Computed values

At the r2SCAN+rVV10 level, a surface Si atom (bonded to 4 Ti and 3 Si, and to Sn of the adsorbate; level with the adsorbate-free surface's top heavy atom) beside intact adsorbed Sn(NMe2)4 on clean C54-TiSi$_2$(001) slab (coverage = 0.64/nm2) (remark: the thin slab distorts; the surface is metastable, as it has a lower form; partly dissociated, with a bond stretched by over 18%; at best metastable, as a reacted form is lower) shows a shortest bond length Si-Ti of 2.55 Å, a longest bond length Si-Ti of 2.94 Å, a shortest bond length Si-Si of 2.60 Å, a longest bond length Si-Si of 2.62 Å and a bond length Si-Sn (to the adsorbate) of 2.79 Å.